Simulation summary

compound, space group, system, theory, remark, result
PbBiO2F, P21/m, "Sn substituting for Pb, 1 in 6", DFT (PBEsol), -, "unit cell dimension a 6.557 Å; cell length b 3.824 Å; lattice parameter c 7.698 Å; ⟨d_NN⟩ (dopant site, 4-fold coordination) 2.223 Å; ΔV_atom/V_atom -0.395 %"
Mn1 O5 Si1 Zn1, "P-1, no. 2", "Re substitutional on Mn (Re_Mn) (site 1 of 2), 1 in 4", r2SCAN meta-GGA, not the ground state, "unit cell dimension a 5.134 Å; cell length b 5.449 Å; lattice parameter c 7.035 Å; ⟨d_NN⟩ (dopant site, 6-fold coordination) 1.928 Å; ΔV_atom/V_atom 5.376 %"
Ag1 Cu2 Ga1 S4, "Pmn21, no. 31", -, r2SCAN meta-GGA, -, unit cell dimension a 7.610 Å; cell length b 6.411 Å; lattice parameter c 6.317 Å; density ρ 4.665 g/cm3; average distance from each atom to its closest neighbor 2.292 Å; shortest interatomic distance 2.262 Å
In2 Sc9 Zr1, "P4/mmm, no. 123", "Hf substitutional on Sc (Hf_Sc) (site 2 of 4), 5.56% Hf", r2SCAN meta-GGA, -, "unit cell dimension a 4.519 Å; lattice parameter c 13.78 Å; ⟨d_NN⟩ (dopant site, 12-fold coordination) 3.169 Å; ΔV_atom/V_atom -0.512 %"
Ag2 Ga1 Ti1, "P4/mmm, no. 123", -, r2SCAN meta-GGA, -, unit cell dimension a 2.950 Å; lattice parameter c 7.783 Å; density ρ 8.170 g/cm3; average distance from each atom to its closest neighbor 2.834 Å; mean bond length at the Ag site for 12-fold coordination 2.885 Å
TiMoSTe3, P3m1, "Ta substituting for Ti, 1 in 4", r2SCAN+rVV10, -, "unit cell dimension a 3.536 Å; lattice parameter c 13.67 Å; ⟨d_NN⟩ (dopant site, 3-fold coordination) 2.433 Å; ΔV_atom/V_atom -0.084 %"
δ-Al3Ni2, -, "Mn substitutional on Al (Mn_Al) (6-fold site), 1 in 18", r2SCAN meta-GGA, -, "unit cell dimension a 4.009 Å; lattice parameter c 4.877 Å; ⟨d_NN⟩ (dopant site, 6-fold coordination) 2.449 Å; ΔV_atom/V_atom 0.460 %"
pyrite-type SiN2, -, "W substitutional on Si (W_Si), 1 in 16", r2SCAN meta-GGA, -, "unit cell dimension a 4.483 Å; ⟨d_NN⟩ (dopant site, 6-fold coordination) 2.039 Å; ΔV_atom/V_atom 2.913 %"
Mg3CuAl3Ge2, P-62m, -, r2SCAN meta-GGA, -, unit cell dimension a 6.678 Å; lattice parameter c 4.018 Å; density ρ 3.881 g/cm3; average distance from each atom to its closest neighbor 2.609 Å; shortest interatomic distance 2.563 Å
Co2 Hf5 Pt1, "Fmmm, no. 69", "Cu substitutional on Co (Cu_Co), 1 in 8", r2SCAN meta-GGA, -, "unit cell dimension a 8.967 Å; cell length b 9.751 Å; lattice parameter c 13.23 Å; ⟨d_NN⟩ (dopant site, 9-fold coordination) 2.715 Å; ΔV_atom/V_atom 0.592 %"
NbO, Pm-3m, "Sc substituting for Nb, 1 in 12", r2SCAN meta-GGA, -, "unit cell dimension a 4.222 Å; ⟨d_NN⟩ (dopant site, 4-fold coordination) 2.136 Å; ΔV_atom/V_atom 0.365 %"
Cr5 N4 Ta3, "P4mm, no. 99", "Mo substitutional on Cr (Mo_Cr) (site 5 of 5), 10% Mo", r2SCAN meta-GGA, doubtful, unit cell dimension a 3.007 Å; lattice parameter c 14.73 Å; average distance from the impurity site to its closest neighbour 2.188 Å; ΔV_atom/V_atom 1.308 %
Cu1 In1 O4 Si1, "Imma, no. 74", -, r2SCAN meta-GGA, -, unit cell dimension a 5.727 Å; cell length b 6.983 Å; lattice parameter c 7.714 Å
Ag9 In5, "P3m1, no. 156", -, r2SCAN meta-GGA, -, unit cell dimension a 3.049 Å; lattice parameter c 35.22 Å
Al1 Ge1 Sc1, "I4/mmm, no. 139", "Pb substitutional on Ge (Pb_Ge), 1 in 10", DFT (PBEsol), -, "unit cell dimension a 3.959 Å; lattice parameter c 13.76 Å; ⟨d_NN⟩ (dopant site, 9-fold coordination) 2.898 Å; ΔV_atom/V_atom 2.316 %"
Cd6 Hg12 I1 Te20 Zn3, "Cm, no. 8", -, r2SCAN meta-GGA, -, unit cell dimension a 8.030 Å; cell length b 13.91 Å; lattice parameter c 26.39 Å